{"formula": "FePtCu2", "sg": "I-4m2", "case": "Ag substituting for Pt, 1 in 8", "xc": "r2SCAN+rVV10", "remark": "doubtful: it includes the strain energy of another functional's geometry", "ΔE_sub [eV]": 1.63}
{"formula": "Ti2MoGe2(100) slab", "sg": "P4/mbm", "case": "13.2 Å thick", "xc": "GGA-PBEsol", "electronic density of states near the Fermi level (within about 0.2 eV) [states/eV per atom]": 0.711}